First-principles data

Ir<sub>6</sub>VTi (P-6m2, hexagonal) by SevenNet-0 (machine-learned potential) → bulk modulus B<sub>0</sub> 288 GPa
Sc2TiSbO6 (R3) by MACE-MPA-0 (machine-learned potential) → bulk modulus B<sub>0</sub> 142 GPa
Cu<sub>2</sub>AgCo<sub>2</sub> (I4mm, tetragonal) by EAM (force field) → bulk modulus B<sub>0</sub> 130 GPa
Pt<sub>2</sub>MoSe<sub>5</sub>Te (P3m1, trigonal) by r2SCAN+rVV10 → bulk modulus B<sub>0</sub> 41 GPa